compound & symmetry & method & remark & energy of mixing from ScZn2 and AgZn2 in the P63/mmc structure [meV/atom] \\
\hline
Sc3AgZn8 & P3m1 & r2SCAN & doubtful & -30.99 \\
trigonal Ag$_3$ScZn$_8$ & #156 & r2SCAN+SOC & doubtful: it includes the strain energy of another functional's geometry & -13.97 \\